r2SCAN+rVV10 predicts that one Kr atom in amorphous porous organosilicate (SiCOH) with a 2:3 molar ratio of methyl groups to silicon (Si27C18O45H54 structural model) (bottleneck of one cell, d(center–nearest atom) = 3.04 Å in the unperturbed host, guest–host d_min = 3.08 Å for Kr···H) (remark: not checked against measurements; the glass is a bond-switching model; what the saddle joins is unconfirmed; a lower path may be missing; the top is approximate, as no saddle converged) has a barrier to permeation (highest point of the easiest path through the glass, relative to the free gas) of -0.11 eV, a barrier to diffusion (highest point of the easiest path through the glass, relative to the lowest site) of 0.09 eV and a zero-point correction to the barrier to permeation of 0.00 eV. r2SCAN+rVV10 predicts that one CO2 molecule in amorphous SiO2 (at one cell's bottleneck, in a ring of 8 Si and 8 O atoms, centred 2.31 Å from the nearest atom of the undisturbed glass, closest contact C to O 2.62 Å) (remark: not checked against measurements; a learned potential made the glass) has a barrier to permeation (highest point of the easiest path through the glass, relative to the free gas) of 0.67 eV, a barrier to diffusion (highest point of the easiest path through the glass, relative to the lowest site) of 1.13 eV and a zero-point correction to the barrier to permeation of 0.05 eV. rev-vdW-DF2 on r2SCAN+rVV10 geometries predicts that one H2 molecule in B- and P-doped silica glass with B:P:Si = 3:2:14 (simulated as Si28B6P4O75) (bottleneck in one cell, ring of 5 Si + 1 B + 1 P + 7 O, center 2.27 Å from the closest atom of the pristine glass, closest contact d(H–O) = 2.39 Å) (remark: not checked against measurements; the glass is a bond-switching model; one of the path's saddles is unconfirmed, so the barrier may be too low) has a barrier to permeation (highest point of the easiest path through the glass, relative to the free gas) of 0.22 eV and a barrier to diffusion (highest point of the easiest path through the glass, relative to the lowest site) of 0.36 eV. PBE0-D3(BJ) on r2SCAN+rVV10 geometries predicts that one H2 molecule in amorphous SiOCN containing 11 atomic percent hydrogen (modeled as Si40O40N18C10H14) (bottleneck of one supercell, Si11N5O6 ring, centered 1.84 Å from the nearest atom of the pristine host, shortest guest–host distance 1.86 Å for H···H) (remark: not checked against measurements; the glass is a bond-switching model; one of the path's saddles is unconfirmed, so the barrier may be too low) has a barrier to permeation (highest point of the easiest path through the glass, relative to the free gas) of -0.05 eV and a barrier to diffusion (highest point of the easiest path through the glass, relative to the lowest site) of 0.10 eV.